DFT results

At the r²SCAN+rVV10 level, CuAsTe [C2/m] shows a magnetic moment of 0.00 μB/atom.
According to DFT-HSE06, Ni16Ti7SbO32 [P-43m] (remark: the magnetic order is undecided) has a magnetic moment of 0.55 μB/atom.